At the r2SCAN level, Ag5 F2 S4 V1 in Amm2 shows an elastic modulus c<sub>11</sub> of 72.3 GPa, an elastic modulus c<sub>12</sub> of 49.9 GPa, an elastic modulus c<sub>13</sub> of 45.4 GPa, an elastic modulus c<sub>22</sub> of 83.9 GPa, an elastic modulus c<sub>23</sub> of 59.5 GPa and an elastic modulus c<sub>33</sub> of 70.1 GPa. According to r2SCAN, Cu1 Ga5 S8 in C2 has an elastic modulus c<sub>11</sub> of 103 GPa, an elastic modulus c<sub>12</sub> of 39.8 GPa, an elastic modulus c<sub>13</sub> of 11.3 GPa, an elastic modulus c<sub>22</sub> of 81.8 GPa, an elastic modulus c<sub>23</sub> of 39.5 GPa and an elastic modulus c<sub>33</sub> of 103 GPa.